Calculated properties

[r2SCAN+rVV10] amorphous In2O3, reaction In-O + NH3 → In-NH2 + H-O of one molecule with one In-O bond, at one 2.15 Å bond picked for a low product, with the attacked In bonded to 6 O, and the leaving O to 4 In at angles of 95°, 103° and 124° to the bond, in the product (remark: a learned potential made the glass; other bonds change too): Bader charge of the attacked In = 1.92 e, Bader charge of the leaving O = -1.34 e, Bader charge of the molecule's N = -1.44 e, Bader charge of the transferred H = 0.64 e
[r2SCAN+rVV10] InGaZnO4 glass, reaction In-O + HBr → In-Br + H-O of one molecule with one In-O bond, at one 2.09 Å bond picked for a low transition state, with the attacked In bonded to 5 O, and the leaving O to 1 Zn and 2 In at angles of 93° and 132° to the bond, before the molecule comes (remark: a learned potential made the glass): Bader charge of the attacked In = 1.92 e, Bader charge of the leaving O = -1.24 e